Simulation summary

| Formula | Symmetry | Case | Theory | Remark | Surface energy [J/m2] | measured |
|---|---|---|---|---|---|---|
| MgZn2Se3(11-20) surface | P3m1 | 8.1 Å thick film | GGA-PBEsol | - | 0.42 | - |
| gallium(III) phosphide (GaP) | - | (110) facet, 11.7 Å thick film | PBEsol+D3(BJ) | doubtful: it includes the strain energy of another functional's geometry | 1.18 | surface energy 1.5 J/m² (single crystal, (110) face, indentation bend fracture) |
| lead(II) chloride (PbCl2) | Fm-3m | (110) facet, 12.2 Å thick film | MACE-MPA-0 (machine-learned potential) | - | 0.16 | - |
| Fe3CoPdNi(010) surface | Cm | 7.2 Å thick film | GGA-PBEsol | - | 2.55 | - |